dried a-SiO2 with strained, exposed Si atoms and 1.4 free OH groups per nm², F atom (bonded to Si of the surface; F-surface Si 1.58 Å) of reacted NF3 (split into FNO (with O from the slab, with no bond to the surface) and 2 × F (on Si)), adsorption density 0.69 nm⁻² by r2SCAN+rVV10 (remark: one small patch, and a learned potential made the glass; the surface is metastable, as it has a lower form; other products may be lower) => height h above the top non-H atom of the adsorbate-free slab -1.2 angstrom
Mo(110) slab with a p(2×1) array of O adatoms in threefold-coordinated hollows (½ monolayer), O atom (bonded to C, and to 2 Mo of the surface; O-C 1.19 Å, O-surface Mo 2.36 to 2.58 Å) of intact adsorbed W(CO)6, adsorption density 0.89 nm⁻² by r2SCAN+rVV10 (remark: at best metastable, as a reacted form is lower) => height h above the top non-H atom of the adsorbate-free slab 1.0 angstrom
a-Si3N4 with 4.3 NH2 sites and 4.3 NH sites per nm² of surface, C atom (in C4F5; bonded to 2 C and F; C-C 1.33 to 1.43 Å, C-F 1.37 Å) of reacted hexafluorobutadiene (split into C4F5 (on N) and F (on Si)), adsorption density 0.86 nm⁻² by r2SCAN+rVV10 (remark: one small patch, and a learned potential made the glass; the surface is metastable, as it has a lower form; other products may be lower) => height h above the top non-H atom of the adsorbate-free slab 1.8 angstrom
bare RuAl(110), F atom (bonded to Ta; F-Ta 1.87 Å) of intact adsorbed TaF5, coverage 1.00 per nm² by r2SCAN+rVV10 => height h above the top non-H atom of the adsorbate-free slab 2.9 angstrom
Cl–Si(100)(2×1) with one Si–Cl bond per dimer atom, F atom (bonded to Hf; F-Hf 1.96 Å) of intact adsorbed HfF4, adsorption density 0.85 nm⁻² by r2SCAN+rVV10 (remark: at best metastable, as a reacted form is lower) => height h above the top non-H atom of the adsorbate-free slab -0.2 angstrom
bare (110) face of NiAl, B atom (in B2H5; bonded to 3 H and B, and to 2 Ni and Al of the surface) of reacted B2H6 (split into B2H5 (on Al and Ni) and H (on Ni)), adsorption density 1.08 nm⁻² by r2SCAN+rVV10 (remark: other products may be lower) => height h above the top non-H atom of the adsorbate-free slab 1.5 angstrom
bare (001) surface of monoclinic HfO2, O atom (in O2; bonded to O, and to 2 Hf of the surface; O-O 1.40 Å, O-surface Hf 2.23 to 2.67 Å) of reacted O3 (split into O2 (on Hf) and O (on Hf and O)), adsorption density 0.95 nm⁻² by r2SCAN+rVV10 (remark: the surface is metastable, as it has a lower form; other products may be lower) => height h above the top non-H atom of the adsorbate-free slab -0.4 angstrom
bare amorphous InGaZnO4 substrate, C atom (bonded to O and Co; C-O 1.14 Å, C-Co 1.76 Å; one of 5 alike) of intact adsorbed dicobalt hexacarbonyl tert-butylacetylene, adsorption density 0.86 nm⁻² by r2SCAN+rVV10 (remark: one small patch, and a learned potential made the glass) => height h above the top non-H atom of the adsorbate-free slab 2.1 angstrom
Ir(111) slab with a p(2×2) array of O adatoms in threefold fcc positions (¼ monolayer), Cl atom (bonded to W; Cl-W 2.26 Å; one of 2 alike) of intact adsorbed WCl5, adsorption density 0.98 nm⁻² by r2SCAN+rVV10 (remark: a bond of the surface opens) => height h above the top non-H atom of the adsorbate-free slab 3.3 angstrom
bare C54-TiSi2(001), Ga atom (in C2H6Ga; bonded to 2 C, and to 2 Si and 2 Ti of the surface) of reacted GaMe3 (split into C2H6Ga (on Si and Ti) and CH3 (on Si and Ti)), coverage 0.64 per nm² by r2SCAN+rVV10 (remark: the thin slab distorts; the surface is metastable, as it has a lower form; other products may be lower) => height h above the top non-H atom of the adsorbate-free slab 1.6 angstrom
OH-terminated amorphous Al2O3 (7.2 OH nm⁻²), Cl atom (bonded to Si; Cl-Si 2.08 Å) of intact adsorbed SiMeCl3, adsorption density 0.90 nm⁻² by r2SCAN+rVV10 (remark: one small patch, and a learned potential made the glass; the surface is metastable, as it has a lower form; at best metastable, as a reacted form is lower; a bond of the surface opens) => height h above the top non-H atom of the adsorbate-free slab -0.2 angstrom
bare Cu(111), O atom (bonded to C; O-C 1.15 Å) of intact adsorbed tricarbonyl(1,3-cyclohexadiene)ruthenium, coverage 1.14 per nm² by r2SCAN+rVV10 (remark: at best metastable, as a reacted form is lower) => height h above the top non-H atom of the adsorbate-free slab 3.3 angstrom